First-principles data

compound	symmetry	system	method	remark	result
NbCdCl<sub>4</sub>	C2/m	-	LDA	-	density of states N(E) averaged over approximately E<sub>F</sub> ± 0.2 eV 0.263 states/eV per atom
Nb<sub>3</sub>Se<sub>2</sub>Te<sub>4</sub>	P3m1	at 4 GPa	r2SCAN+rVV10+SOC	-	density of states N(E) averaged over approximately E<sub>F</sub> ± 0.2 eV 0.932 states/eV per atom
eta-AuSn<sub>4</sub>	Ccce	-	PBEsol	-	density of states N(E) averaged over approximately E<sub>F</sub> ± 0.2 eV 0.443 states/eV per atom
Zr2RuSi2	Immm	-1% uniaxial strain along [001]	HSE06	-	density of states N(E) averaged over approximately E<sub>F</sub> ± 0.2 eV 0.423 states/eV per atom; E<sub>strain</sub> 1.632 meV/atom; uniaxial stress (tension positive) -3.107 GPa
NbPd<sub>2</sub>	I4/mmm	-	r2SCAN+SOC	-	density of states N(E) averaged over approximately E<sub>F</sub> ± 0.2 eV 0.616 states/eV per atom; mean Fermi speed 3.646 10⁵ m/s
Pt<sub>3</sub>Ni<sub>2</sub>Au	P4/mmm	-	vdW-DF-C09	-	density of states N(E) averaged over approximately E<sub>F</sub> ± 0.2 eV 1.389 states/eV per atom; spin polarization near E<sub>F</sub> -30.62 %; largest local spin magnetic moment μ<sub>spin</sub> 0.586 μB
Ti<sub>2</sub>PtN	R-3m	-	PBEsol	-	density of states N(E) averaged over approximately E<sub>F</sub> ± 0.2 eV 0.569 states/eV per atom; mean Fermi speed 3.454 10⁵ m/s; G<sub>H</sub> 104.1 GPa; E<sub>VRH</sub> 271.9 GPa; elastic stiffness coefficient c<sub>11</sub> 384.4 GPa; elastic stiffness coefficient c<sub>12</sub> 139.7 GPa
MoWO<sub>5</sub>	Amm2	-	r2SCAN	-	density of states N(E) averaged over approximately E<sub>F</sub> ± 0.2 eV 0.303 states/eV per atom
CaFePtSi<sub>2</sub>	I-4m2	-	PBEsol	-	density of states N(E) averaged over approximately E<sub>F</sub> ± 0.2 eV 0.430 states/eV per atom; G<sub>H</sub> 84.20 GPa; E<sub>VRH</sub> 209.0 GPa; elastic stiffness coefficient c<sub>11</sub> 243.3 GPa; elastic stiffness coefficient c<sub>12</sub> 93.02 GPa; elastic stiffness coefficient c<sub>13</sub> 79.31 GPa
Cu2Ga2S5	P-3m1	on the lattice of Mn2Ga2S5	rVV10	doubtful	density of states N(E) averaged over approximately E<sub>F</sub> ± 0.2 eV 0.496 states/eV per atom
TaNi2Sn	Fm-3m	-	LDA (VWN)	-	density of states N(E) averaged over approximately E<sub>F</sub> ± 0.2 eV 0.483 states/eV per atom; mean Fermi speed 4.588 10⁵ m/s
CuPdAs	P4/nmm	-	SOGGA11	-	density of states N(E) averaged over approximately E<sub>F</sub> ± 0.2 eV 0.521 states/eV per atom
SrCuGe	I4<sub>1</sub>md	-	AM05	-	density of states N(E) averaged over approximately E<sub>F</sub> ± 0.2 eV 0.473 states/eV per atom
CuZrSe2	P-3m1	-	HISS	-	density of states N(E) averaged over approximately E<sub>F</sub> ± 0.2 eV 0.320 states/eV per atom; mean Fermi speed 6.685 10⁵ m/s
orthorhombic PtSi	Pnma	-	optB86b-vdW	-	density of states N(E) averaged over approximately E<sub>F</sub> ± 0.2 eV 0.235 states/eV per atom
Ta<sub>4</sub>Nb<sub>3</sub>W	P4/mmm	-	r2SCAN	-	density of states N(E) averaged over approximately E<sub>F</sub> ± 0.2 eV 1.226 states/eV per atom